Simulation summary

crystal  system  method  remark  log10 of the rate constant of crossing the barrier in s⁻¹ (from the adsorbed state, 100 °C)  log10 of the rate constant of crossing the barrier in s⁻¹ (from the adsorbed state, 200 °C)  log10 of the rate constant of crossing the barrier in s⁻¹ (from the adsorbed state, 300 °C)  log10 of the rate constant of crossing the barrier in s⁻¹ (from the adsorbed state, 400 °C)
W(110) with an ordered (2×1) O adlayer in triply coordinated sites at θ = 1/2  reaction H2O → OH* + H* (dissociative adsorption), 1.13 nm² simulation cell  transition-state theory on r2SCAN+rVV10  this method missed its lab check on barriers  8.4  9.3  9.8  10.2